Computed values

| Crystal | Space group | Method | Spontaneous magnetization [T] | Electron spin polarisation at εF [%] |
|---|---|---|---|---|
| monoclinic Nb2S3 | C2/m, no. 12 | DFT (r2SCAN) | 0.012 | 1 |